Computed values

Ti2CGe (space group R-3m), neutral C monovacancy (V(C)), 28-atom supercell, referenced to the pure elements / PBEsol / E_form: 3.0 eV
PtCu3 (space group Pm-3m) / r2SCAN+SOC / D(E) averaged from about 0.4 eV below to about 0.4 eV above EF: 0.477 states/eV per atom
Ge2TeS2 (space group Cc), neutral S-on-Te antisite (S(Te)), 30-atom supercell, referenced to the pure elements / r²SCAN / E_form: -0.5 eV
Cu2ZnSiS4 (space group Pmn2_1), Re-for-Si substitution (Re(Si)), 1 in every 4 substituted / MS0 / total spin moment ms of the cell: 0.999 μB / largest local magnetic moment (spin contribution): 0.568 μB